With r2SCAN+D3(BJ), we obtain for C18H12N2O2 (C2, no. 5) (at 4 GPa) (remark: doubtful: two programs disagree under rVV10) a lattice constant b of 7.856 Å.